formula & case & method & remark & result \\
\hline
clean TiN (100) facet & reaction MoO2Cl2 → MoO2Cl* + Cl* at a full inhibitor layer of 1,2-ethanedithiol (bound by ethanedithiol → C2H5S2* + ½ H2; 3.4 per nm²), less one molecule per cell,, supercell area of 1.78 nm² & rev-vdW-DF2//r²SCAN+rVV10 & not checked against measurements; other bonds change too; the reference layer relaxed to a lower form & reaction energy from the separated reactants to the adsorbed products -3.07 eV \\
a-HfO$_{2}$ with a surface OH coverage of 6.7 per nm² & reaction O-H* + Hf(NMe2)4 → O-Hf(NMe2)3* + HNMe2 (Hf(NMe2)4 = tetrakis(dimethylamido)hafnium) at a full inhibitor layer of FC6H4NH2 (bound by FC6H4NH2 + OH* → C6H5NF* + H2O; 3.3 per nm²), less one molecule per cell,, supercell area of 1.19 nm² & r²SCAN+rVV10 & one patch of a glass that a learned potential made & Bader charge on the reacting O atom in the transition state -1.38 e; Bader charge on the reacting H atom in the transition state 0.55 e; Bader charge on the reacting Hf atom in the transition state 2.43 e; Bader charge on the reacting N atom in the transition state -1.25 e \\
bare W(110) & MoO2Cl2 adsorbed on a full inhibitor layer of butanethiol (bound by BuSH → C4H9S* + ½ H2; 6.1 per nm²), 1.48 nm² cell & r²SCAN+rVV10 & not checked against measurements; it binds more strongly between the inhibitors; the adsorbed precursor is ionized, so this holds only at about one per cell & E$_{ads}$ of the molecule (negative = bound) -0.74 eV \\
(101)-oriented α-cristobalite SiO$_{2}$ with single ≡Si–OH groups at a surface concentration of 4.9 nm⁻² & HfCl4 adsorbed on a full inhibitor layer of (dimethylamino)trimethylsilane (bound by SiMe3(NMe2) + H* → SiC3H9* + C2H7N; 2.5 per nm²), less one molecule per cell,, supercell area of 1.63 nm² & HSE06-D3(BJ)//r²SCAN+rVV10 & not checked against measurements & E$_{ads}$ of the molecule (negative = bound) -1.23 eV \\
clean (0001) surface of ruthenium & reaction [C2H5S2]* + Ru(tmm)(CO)3 → [C2H5S2]Ru(tmm)(CO)2* + CO (Ru(tmm)(CO)3 = tricarbonyl(trimethylenemethane)ruthenium) at a full inhibitor layer of 1,2-ethanedithiol (bound by ethanedithiol → C2H5S2* + ½ H2; 3.2 per nm²), supercell area 1.57 nm², p$_{gas}$ = 10 Pa & transition-state theory on optB88-vdW//r²SCAN+rVV10 & not checked against measurements; from a constrained structure, not a true saddle; the top may be a constrained point on the way into the layer; with estimated vibrations & log10 of the rate constant from the adsorbed state in s⁻¹ at 250 °C 1.8 \\